When the (111) face of L12 uranium trialuminide (4.9 Å film) is calculated with GGA-PBEsol (remark: not the ground state), the surface energy per unit area is 1.7 J m⁻².